HSE06 run on 4H-SiC, substitutional yttrium impurity at the silicon site (Y_{Si}), 4H polytype, charge 0, spin 1/2, on the quasi-cubic site of Si, about Cs symmetry, nucleus: C with 4 Si at 1.86 to 1.90 Å, 2.72 Å from the atom with the most spin, mean of 2 alike finished: principal ¹³C hyperfine value (smallest in size) = 7.17 MHz, principal ¹³C hyperfine value (middle in size) = 7.32 MHz, principal ¹³C hyperfine value (largest in size) = 27.8 MHz, core-polarization part of the isotropic ¹³C hyperfine coupling = -7.27 MHz